Formula  Symmetry  Functional  Result
nickel(II) hexafluorosilicate (NiSiF6)  P-31c  r2SCAN+U  mh (∥ ab) 25 mₑ
Tl3Ce2ZrSe6  C2/m  r2SCAN+rVV10  calculated minimum direct band gap 0.33 eV; calculated band gap including spin-orbit coupling 0.26 eV
LaAgAuIn  F-43m  DFT-r2SCAN  ε′(633 nm) -10; imaginary part of the dielectric function at 633 nm 10
NaHg2  P6/mmm  DFT-r2SCAN  absorption cross section per unit volume of a small sphere in water from 400 to 700 nm 20 μm²/μm³; absorption cross section per unit volume of a small sphere in water from 700 to 1350 nm 5.5 μm²/μm³
MgCoIO6  P312  DFT-r2SCAN  energy separation between the two highest valence bands 0.14 eV
CaAuZn2Ga  Imm2  DFT-r2SCAN  magnitude of the Ga quadrupole coupling constant 9.79 MHz; highest NQR transition frequency for Ga 5.35 MHz
Ag6AuSb  P4/mmm  DFT-r2SCAN  elastic shear modulus 22.1 GPa; modulus of elasticity in tension 61.6 GPa; Poisson ratio (ν) 0.40; ρ 10.9 g/cm3; K 98.6 GPa; Ranganathan–Ostoja-Starzewski anisotropy index 1.6
ScHfPt6  P4/mmm  DFT-r2SCAN  elastic modulus c11 338 GPa; elastic modulus c12 180 GPa; elastic modulus c13 184 GPa; elastic modulus c33 336 GPa; elastic modulus c44 131 GPa; elastic modulus c66 130 GPa